formula, space group, functional, calculated minimum direct band gap [eV]
NaMg2OsH5, Cmc21, r2SCAN, 1.02